Calculations on NaAu3Co4O8 (Imm2) with r2SCAN meta-GGA (remark: doubtful: the cell and its end members may not have kept one structure) yield a ΔE_mix vs. P63/mmc AuCoO2 and P63/mmc NaCoO2 of 47.30 meV/atom.